| Formula | Symmetry | System | Theory | Remark | Result |
|---|---|---|---|---|---|
| α-cristobalite SiO2(101) surface with 4.9 single silanol groups per nm² | - | band of the C-O stretch of CO bonded to Ru (the lower in wavenumber of 2 such; one mode per cell) at the reacting site after the step Ru(chd)(CO)3 → Ru(chd)(CO)2* + CO (chd = 1,3-cyclohexadiene), supercell cross-section 1.6 nm² | rev-vdW-DF2 | the product may have lower forms | mean internuclear distance r of the bonds taking part in the stretch 1.173 Å |
| bare molybdenum (110) substrate | - | band of the rock of NH2 bonded to two Mo (one mode per cell) at the reacting site before the step NH2* → NH* + H* (earlier: NH2 is adsorbed alone), supercell cross-section 1.1 nm² | rev-vdW-DF2 | such values missed their lab check in r2SCAN+rVV10 | band position (harmonic approximation) 604 cm⁻¹ |
| bare, unpassivated (001) surface of the monoclinic polymorph of HfO2 | - | surface O atom (bonded to 2 Hf; accepting an H bond from O; level with the adsorbate-free surface's top heavy atom) beside intact adsorbed H2O2, surface coverage 0.95 nm⁻² | r2SCAN+rVV10 | the surface is metastable, as it has a lower form; at best metastable, as a reacted form is lower; a bond of the surface opens | d_min(O–Hf) 1.98 Å; maximum bond distance r_max(O–Hf) 2.07 Å; H···A hydrogen-bond length (accepted from O) 1.47 Å |
| single interstitial Ge atom in a-Ta50Si20N30 | - | inserted into the largest voids, then relaxed, average over sites | r2SCAN | not checked against measurements; a learned potential made the glass; the glass settled further at some sites | incorporation energy with respect to bulk Ge 0.89 eV |
| amorphous gallium zinc oxide with an atomic Ga:Zn ratio of 5:1 | - | Ga atom (bonded to 6 O at 1.89 to 2.13 Å), defect-free, melt-quenched sample 7 | LAK on r2SCAN geometries | such values missed their lab check; a learned potential made the glass | ⁷¹Ga quadrupolar coupling constant C_Q -22.6 MHz |
| the reaction HfH(cyclo[CCHCHCHCH])(NH)* → HfH(NH)* + cyclo[CCHCHCHCH]* on Hf/N-terminated HfN(100) | - | - | harmonic transition-state theory on optB88-vdW//rev-vdW-DF2 | the same calculation in rev-vdW-DF2 missed its lab check on barriers; a much lower path may exist | log10 of the forward rate constant in s⁻¹ at 200 °C -8.9; log10 of the forward rate constant in s⁻¹ at 300 °C -5.0; log10 of the forward rate constant in s⁻¹ at 400 °C -2.3; lg(k_rev/s⁻¹) at 300 °C, site-normalised, unit coverages 6.6 |
| bare ruthenium (0001) substrate | - | band of the W-C stretch of C bonded to O and W (2 modes per cell) at the reacting site after the step W(CO)6 → W(CO)5* + CO*, supercell cross-section 1.0 nm² | rev-vdW-DF2 | not checked against measurements; the product may have lower forms | infrared intensity I_⊥ (per cell, field perpendicular to the surface plane) 4.9 km/mol |
| anatase-phase TiO2 with 1 Nd substituted for Ti and 1 H inserted interstitially in a cell of 16 formula units | - | most stable configuration found, fully relaxed, Pm symmetry, ideal anatase axes, a ≤ b | LDA | not checked against measurements | a-axis lattice constant 3.737 Å; b 3.760 Å; unit-cell edge length c 9.851 Å; formula-unit volume 34.60 Å^3; largest deviation of α, β or γ from 90° 0.6 ° |
| single Ta adatom on free-standing pristine monolayer 1H-WSe2 under 4% biaxial tensile strain | - | - | r2SCAN+rVV10 | not checked against measurements; may not be converged; a trap on the path costs more to leave | energy barrier for passing through the monolayer from the landing site 0.62 eV |
| Si_Hf defect near the orthorhombic Hf0.5Zr0.5O2(100)/amorphous SiO2 interface | - | at a depth of 6.3 Å inside the orthorhombic Hf0.5Zr0.5O2, measured from interface 1, with 7 O nearest neighbours | r2SCAN | one site in one model; shallow levels aren't counted | q_stable at E_F = E_VBM of orthorhombic Hf0.5Zr0.5O2 2 e; lowest-formation-energy charge state at the CBM of orthorhombic Hf0.5Zr0.5O2 -2 e |
| H-passivated Si0.5Ge0.5(100)-2×1 surface with one H atom per dimer atom | - | band of the twist of CH2 bonded to C and N (3 modes per cell) at the reacting site after the step Si-H* + Hf(NEtMe)4 → Si-Hf(NEtMe)3* + HNEtMe, supercell cross-section 1.2 nm² | PBEsol | one random arrangement of the alloy; the product may have lower forms | intensity-weighted average harmonic wavenumber 1277 cm⁻¹ |
| wurtzite aluminium nitride | P6_3mc | Re-for-Al substitution (ReAl), charge +2, spin 1, about C3v symmetry, nucleus: Al with 4 N at 1.85 to 1.97 Å, 3.05 Å from the atom with the most spin, mean of 3 alike | r2SCAN on HSE06 geometries | the isotropic part lacks core polarization | ²⁷Al Fermi contact coupling A_iso 16.5 MHz; axial part b of the aluminum-27 hyperfine interaction (A∥ = A_iso + 2b) 1.45 MHz |